Computed values

monolayer PtTeS stacked on monolayer MoO$_{3}$ / r2SCAN+rVV10 (remark: unreliable, as it has next to no gap) / E$_{bind}$: 9.54 meV/Å² / van der Waals gap: 2.95 Å / interface dipole energy: -0.322 eV
Co$_{2}$FeAl(100) on top of YCuS$_{2}$(100), lattice match 2 / r2SCAN+rVV10 (remark: this method failed a lab check: work of separation) / work of separation per unit area: 1.74 J/m^2